Computed values

Compound; Symmetry; System; lab value; Functional; Remark; Result
monoclinic Ir₂NiPtSi₄; Pm, No. 6; -; -; SevenNet-l3i5 (machine-learned potential); -; cell volume per atom 14 Å^3/atom
orthorhombic ordered Cd₀.₅Hg₀.₅Se; Pmn2₁, No. 31; -; -; PET-MAD-S 1.6 (machine-learned potential); -; E_form -0.5 eV atom⁻¹
TaSnSe4; P2/m; -; -; LDA; doubtful: it includes the strain energy of another functional's geometry; E_form -0.5 eV atom⁻¹
FeCo3; P4/mmm; neutral Fe vacancy, 32-atom cell; -; PBEsol; -; "density of states N(E) averaged over approximately EF ± 0.4 eV 1.160 states/eV per atom; spin polarisation in the vicinity of the Fermi level -49.84 %; total magnetization of the cell 56.58 μB; highest spin moment of any atom 2.644 μB"
tetragonal Ag₂Li₃; P4/mmm, No. 123; (110) slab, film thickness 8.9 Å; -; r2SCAN; doubtful; density of states N(E) averaged over approximately EF ± 0.2 eV 0.306 states/eV per atom
monoclinic ordered Hg₀.₂₅Zn₀.₇₅S; Cm, No. 8; (010) slab, film thickness 5.9 Å; -; PBE; -; E_vac − E_CBM 4.0 eV
triclinic AlCu; P-1, No. 2; Ag_{Cu} (site 1 of 3), 20% Ag substitution; -; PBEsol; -; "a 4.064 Å; b-axis lattice constant 6.483 Å; cell length c 6.455 Å; average distance from the dopant site to its 10 nearest neighbors 2.656 Å; volumetric strain based on volume per atom 5.355 %"
monoclinic Mo₃ReS₈; Pm, No. 6; -; -; PBE; doubtful; density of states N(E) averaged over approximately EF ± 0.4 eV 0.344 states/eV per atom
trigonal Si₅Sn; P31m, No. 157; -; -; HSE06@PBE; -; "calculated largest gap near EF 0.928 eV; calculated electronic gap between occupied and empty levels 0.928 eV"
rhombohedral ordered In₀.₈Ga₀.₂Sb; R3m, No. 160; (11-20) slab, film thickness 4.6 Å; bulk In0.8Ga0.2Sb (alloy, F-43m): band gap = 0.23 eV (polycrystal, 300 K, electrical and optical); PBE; -; calculated band gap 1.0 eV
rhombohedral CdGeP₂; R3m, No. 160; (11-20) slab, film thickness 6.0 Å; -; PBEsol; -; E_vac − EF 5.2 eV
rhombohedral Al₂GaInO₆; R3, No. 146; Oᵢ⁰, supercell of 40 atoms; -; HSE06@PBE; -; "calculated largest gap near EF 4.572 eV; calculated electronic gap between occupied and empty levels 4.572 eV"
orthorhombic Ge₂N₂O; Cmc2₁, No. 36; (010) slab, film thickness 11.6 Å; -; SevenNet-0 (machine-learned potential); -; surface energy γ 1.5 J/m2
trigonal Cd₃S₂Te; P3m1, No. 156; biaxially strained by -3% in the ordered crystal's own (0001) plane; -; PBEsol0; -; "calculated largest gap near EF 1.171 eV; calculated electronic gap between occupied and empty levels 1.171 eV"
GaAlO3; R-3; (11-20) surface, 4.9 Å film; -; PBEsol; -; E_vac − E_VBM 6.8 eV
tetragonal Al₄AuCu; I422, No. 97; -; -; PBEsol; -; cell volume per atom 16 Å^3/atom